DFT results

[PBEsol ΔSCF on r2SCAN+rVV10 geometries] bare (010) β-Ga2O3, surface Ga atom (bonded to H and 3 O; level with the adsorbate-free surface's top heavy atom) beside reacted SiH(NMe2)3 (split into C4H12N2Si (on Ga and O), H (on Ga) and C2H6N (on Ga)), surface coverage 0.73 nm⁻² (remark: its lab check passed, but had no case like this; the surface is metastable, as it has a lower form; its calibration, in a metal, may not carry over; other products may be lower): binding energy Eb of the gallium 2p3/2 level with respect to the vacuum level of the surface without adsorbates (calibrated to one measured line) = 1122.05 eV
[r2SCAN ΔSCF on r2SCAN+rVV10 geometries] bare GaN (10-10) substrate, surface Ga atom (bonded to H and 3 N; 0.1 Å below the adsorbate-free surface's top heavy atom) beside reacted B2H6 (rearranged), surface coverage 1.01 nm⁻² (remark: its lab check passed, but had no case like this; its calibration, in a metal, may not carry over; other products may be lower): binding energy Eb of the gallium 2p3/2 level with respect to the vacuum level of the surface without adsorbates (calibrated to one measured line) = 1122.47 eV
[r2SCAN ΔSCF on r2SCAN+rVV10 geometries] amorphous InGaZnO4 with 6.9 OH per nm², surface Ga atom (bonded to 3 O, and to N of the adsorbate; 1.1 Å below the adsorbate-free surface's top heavy atom) beside the adsorbed product of the step O-Zr(C5H5)(NMe2)2* + H2O → O-Zr(C5H5)(NMe2)(OH)* + HNMe2 (earlier: ZrCp(NMe2)3 binds at O-H and loses NMe2 as HNMe2), coverage 0.86 per nm² (remark: its lab check passed, but had no case like this; one small patch, and a learned potential made the glass; the surface is metastable, as it has a lower form; its calibration, in a metal, may not carry over; the product may have lower forms): binding energy Eb of the gallium 2p3/2 level with respect to the vacuum level of the surface without adsorbates (calibrated to one measured line) = 1121.93 eV
[HSE06 ΔSCF on r2SCAN+rVV10 geometries] (0001) face of wurtzite-structure ZnO after hydroxylation, carrying 5.6 OH bridges per nm², Ga atom (in Cl2Ga; bonded to 2 Cl, and to 2 O of the surface) of the adsorbed product of the step O-H* + GaCl3 → O-GaCl2* + HCl, surface coverage 0.92 nm⁻² (remark: its lab check passed, but had no case like this; the slab has an unscreened polarization field; the slab's own field lowers the top's lines by roughly 0.2 eV against the substrate's; its calibration, in a metal, may not carry over; the product may have lower forms): binding energy Eb of the gallium 2p3/2 level with respect to the vacuum level of the surface without adsorbates (calibrated to one measured line) = 1121.24 eV